Computed values

We ran M05 on Mg4Zn3CdTe8 [C2] and found that its computed band gap is 3.67 eV.
Experimentally, bulk HfSe3 (ZrSe3 type, P21/m) has an optical gap of 1.02 eV (diffuse reflectance spectroscopy). When a 2D slab of monoclinic HfSe$_3$ [P2$_1$/m, No. 11] (thickness of 2 layers) is calculated with LDA, the computed band gap is 0.29 eV.
We ran WC on orthorhombic Ni$_5$SnAs$_2$ [Immm, No. 71] and found that its computed band gap is 0.00 eV.
We ran vdW-DF-cx on a (001) slab of monoclinic Zr$_2$PtGe$_2$ [C2/m, No. 12] (17.4-Å-thick slab) and found that its computed band gap is 0.00 eV.
We ran HSE06 on a (100) slab of orthorhombic Ag$_3$PTe$_4$ [Pmn2$_1$, No. 31] (17.3-Å-thick slab) and found that its computed band gap is 1.31 eV.
We ran r²SCAN on orthorhombic HfNbZr$_2$Ti$_4$As$_4$ [Amm2, No. 38] and found that its computed band gap is 0.00 eV.
When a (311) slab of cubic RhCo$_3$ [Pm-3m, No. 221] (4.3-Å-thick slab) is calculated with PBEsol+SOC, the computed band gap is 0.00 eV.
We ran HSE06 on rhombohedral TlLaIn$_2$Cl$_6$ [R3, No. 146] and found that its computed band gap is 4.07 eV.
When a (0001) slab of hexagonal CrIr$_3$ [P6$_3$/mmc, No. 194] (8.5-Å-thick slab) is calculated with PBEsol+DMFT, the computed band gap is 0.00 eV.
We ran BEEF-vdW on orthorhombic Fe$_3$PtPd$_2$ [Pmmm, No. 47] and found that its computed band gap is 0.00 eV.
We ran HSE06 on a (100) slab of monoclinic Nb$_2$Ti$_3$C$_5$ [C2/m, No. 12] (17.8-Å-thick slab) and found that its computed band gap is 0.00 eV.
When a (001) slab of tetragonal Ru$_5$Pt$_4$ [I4/mmm, No. 139] (5.7-Å-thick slab) is calculated with LDA, the computed band gap is 0.00 eV.
When a (101) slab of tetragonal Sc$_3$CuAl$_2$ [P4/mmm, No. 123] (12.3-Å-thick slab) is calculated with PBEsol, the computed band gap is 0.00 eV.
We ran HSE12s on a (11-20) slab of hexagonal CaNbB$_4$ [P6/mmm, No. 191] (7.7-Å-thick slab) and found that its computed band gap is 0.00 eV.
Experimentally, CoPt (phase not stated) has a band gap of 0 eV (metallic, no gap). When trigonal CoPt [P-3m1, No. 164] is calculated with HSE06, the computed band gap is 0.00 eV.
When a film, in (110) orientation, of Hf$_3$MoRu$_2$ (thickness ~11 Å, Co replacing the outermost Ru atoms) is calculated with PBEsol, the computed band gap is 0.00 eV.